{"compound": "tetragonal ZnMg2O3", "space_group": "I4/mmm", "system": "-2.4% strain applied along the [110] axis", "method": "GGA-PBEsol", "remark": "without LO-TO splitting", "top optical phonon [cm-1]": 554}
{"compound": "monoclinic NiCuO2", "space_group": "C2/m", "method": "DFT-LDA", "net moment [μB/atom]": 0.24}